Crystal; Space group; Case; Theory; Seebeck coefficient S at 600 K and zero doping [uV/K]
orthorhombic Na2AuSb; Cmcm; temperature: 600, bands: hse06; Boltzmann transport at a constant relaxation time (r2SCAN's bands fitted to HSE06's, with spin-orbit coupling); -199